DFT results

reaction Rh(acac)(cod)* → Rh(cod)* + acac* on Rh(211) precovered with 5.6 CH3 per nm², 1.78 nm² cell, acac: acetylacetonate, cod: 1,5-cyclooctadiene; optB88-vdW//rev-vdW-DF2 (remark: the same calculation in rev-vdW-DF2 missed its lab check on clean surfaces' barriers; the barrier may be too high, as the path starts above the reactants' lowest state; DFT didn't follow the whole path); activation barrier relative to the adsorbed reactant: 0.22 eV; transition-state level on the energy profile, with the gas-phase reactant as zero: -0.89 eV